| Crystal | Symmetry | Case | Theory | Result |
|---|---|---|---|---|
| Sc3GaN4 | Pmmm | ε_biax = +0.8% in the (010) plane | PBEsol | energy relative to the unstrained cell 1.676 meV/atom; mean in-plane stress, positive in tension 3.321 GPa |
| monoclinic aluminum niobate | - | under uniaxial strain of +3% in the [010] direction, other dimensions fixed | SevenNet-l3i5 (machine-learned potential) | energy relative to the unstrained cell 9.630 meV/atom; uniaxial stress, positive in tension 8.146 GPa |
| half-Heusler NbIrGe | - | under uniaxial strain of +3% in the [111] direction, other dimensions fixed | PET-OMat-S (machine-learned potential) | energy relative to the unstrained cell 14.76 meV/atom; uniaxial stress, positive in tension 8.377 GPa |
| MgAg2TiSe4 | I-4 | +1.5% shear, axes [110] and [001] | LDA | energy relative to the unstrained cell 0.223 meV/atom; shear stress 0.192 GPa |
| In5As2Sb3 | R3m | ε_biax = +1.5% in the (11-20) plane | BEEF-vdW | energy relative to the unstrained cell 3.302 meV/atom; mean in-plane stress, positive in tension 1.037 GPa |
| SiGe | P-3m1 | ε_biax = -1.5% in the (0001) plane | BEEF-vdW | energy relative to the unstrained cell 6.284 meV/atom; mean in-plane stress, positive in tension -3.039 GPa |
| AuGaTe2 | I-42d | under uniaxial strain of +3.6% in the [110] direction, other dimensions fixed | HSE06 | energy relative to the unstrained cell 9.531 meV/atom; uniaxial stress, positive in tension 2.734 GPa |
| Ba2LiAuAs2 | P-6m2 | +1% biaxial strain in the (10-10) plane | PET-OMat-S (machine-learned potential) | energy relative to the unstrained cell 1.478 meV/atom; mean in-plane stress, positive in tension 0.842 GPa |
| half-Heusler TiIrAs | - | ε_biax = -1% in the (001) plane | PET-OMAD-S+D3(BJ) (machine-learned potential) | energy relative to the unstrained cell 1.697 meV/atom; mean in-plane stress, positive in tension -1.703 GPa |
| alpha-Bi2SeO5 | - | ε_biax = +1.6% in the (100) plane | rVV10 | energy relative to the unstrained cell 2.715 meV/atom; mean in-plane stress, positive in tension 1.608 GPa |
| Y2In2Se5S | Cm | -1.5% [001] uniaxial strain | LDA | energy relative to the unstrained cell 1.104 meV/atom; uniaxial stress, positive in tension -0.875 GPa |
| Cu2HgSiSTe2Se | Cm | +1.2% shear, axes [001] and [010] | SOGGA | energy relative to the unstrained cell 0.263 meV/atom; shear stress 0.297 GPa |